Computed values

N-substituted o-ZrO2 (Pca2₁, polar) with N on 3.12% of anion sites and compensating vacancies on 1.56% of O sites, film orientation: (001), biaxial strain: -2%, cell: Zr32O61N2 by r2SCAN+rVV10 -> ⟨Z*⟩ of Zr 5.34 e, ⟨Z*⟩ of O -2.70 e, ⟨Z*⟩ of N -3.21 e
tetragonal ZrO2 (P42/nmc), in-plane cell vectors of the polar phase's (111) plane scaled by +1% biaxial strain, own orientation of lowest energy by r2SCAN+rVV10 -> ⟨Z*⟩ of Zr 5.43 e, ⟨Z*⟩ of O -2.71 e